ScAlSb2 (P3m1, trigonal) / PBE / V/N: 33.2 Å³ per atom
ZnSiN2 (P-6m2, hexagonal) / LDA / C44: 9.45 GPa